Na5Nd4Si4O16F (space group I-4)
functional: r2SCAN with HSE06 band edges
remark: only lower bounds
p-type Fermi-level pinning energy relative to the valence band maximum: 1.85 eV
depth of the n-type pinning level below E_C: 1.09 eV

cinnabar-type HgSe (space group P3221), Se vacancy, in the growth that favours it most
functional: r2SCAN+rVV10 with HSE06 band edges
remark: further charges may be stable
E_f(q = +2, E_F = E_VBM): -0.23 eV
E_f(q = +1, E_F = E_VBM): 0.94 eV
E_f(q = 0, E_F = E_VBM): 0.81 eV

4H-SiC (space group P63mc), B on Si's site next to B on Si's site
functional: hybrid DFT (HSE06)
acceptor ionization energy (0/−): 0.95 eV
E_CBM - E(0/−): 2.19 eV
E(−/2−) - E_VBM: 1.12 eV
E_CBM - E(−/2−): 2.02 eV

Sc2Nb3Si4 (space group Pnma), (001) surface, ending in half a plane of Nb over 2 Si, Si, Si, Sc2Nb2, Sc2Nb2, Si, Si, 2 Si, 2 Nb and 2 Si
functional: DFT (r2SCAN)
γ_surf: 2.3 J/m^2

KTlO (space group C2/m), (100) surface, ending in K over Tl
functional: DFT (r2SCAN)
outward relaxation of surface K atoms relative to the slab center: -0.04 Å

rock-salt TiN (space group Fm-3m), migration of the S_N–V_N pair
functional: DFT (r2SCAN)
migration barrier in all three dimensions: 3.82 eV
energy of the highest-lying transition state in which the impurity atom moves: 3.82 eV

Tb₃Cu₃Sb₄ (space group I-43d), self-trapped electron
functional: DFT (r2SCAN)
remark: no self-trapped carrier was found
self-trapping energy: 0.00 eV

orthorhombic perovskite BaTiO₃, hydrogen interstitial (Hᵢ)
functional: r2SCAN with HSE06 band edges
remark: further charges may be stable; By its imaginary polar vibration the perfect crystal would distort at 0 K, and these numbers are for the undistorted form
number of unpaired electrons per defect of charge +1: 0.00
number of unpaired electrons per defect of charge 0: 1

defect chalcopyrite HgAl₂Se₄, silicon-on-aluminum substitution (Si_Al), 2c position, (x, y, z) = (0, 0.5, 0.25), growth chemical potentials minimizing the defect's E_form
functional: r2SCAN with HSE06 band edges
defect formation enthalpy with the Fermi energy at midgap: 0.02 eV

kesterite-type Cu₂ZnSnSe₄, nitrogen-on-selenium substitution (N_Se), at the chemical potential limit most favorable to the defect
functional: r2SCAN with HSE06 band edges
defect formation enthalpy with the Fermi energy at midgap: 2.77 eV

K₂GeAs₂ (space group Ibam), potassium vacancy (V_K)
functional: hybrid DFT (HSE06)
remark: further charges may be stable
acceptor ionization energy (0/−): 0.15 eV
E_CBM - E(0/−): 1.42 eV

V₂WO₈ (space group Cm), oxygen vacancy (Vac_O), crystallographic site 2a located at 0.0, 0, 0.62
functional: r2SCAN with HSE06 band edges
remark: further charges may be stable
emission FWHM at 300 K for hole capture in charge state +1: 0.61 eV

(11-20) Ba₂NiTeO₆ surface (space group R-3m), terminated by 2 O over Ba₂NiTeO₂
functional: r2SCAN+U
γ_surf: 1.0 J/m^2

Bi₂FeSbO₈ (space group Cmmm)
functional: DFT (r2SCAN)
minimum iron–oxygen bond distance d_min: 1.92 Å
minimum antimony–oxygen bond distance d_min: 1.99 Å
minimum bismuth–oxygen bond distance d_min: 2.21 Å

Ta3Co5B2 (space group P4/mbm), (001) surface, ending in 5 Co over Ta3B2
functional: DFT (r2SCAN)
electron work function: 4.7 eV

ScTaO₄ (space group Pnc2), vanadium-on-scandium substitution
functional: r2SCAN with HSE06 band edges
remark: further charges may be stable
number of unpaired electrons per defect of charge +2: 0.00
number of unpaired electrons per defect of charge +1: 1
number of unpaired electrons per defect of charge 0: 2
number of unpaired electrons per defect of charge -1: 3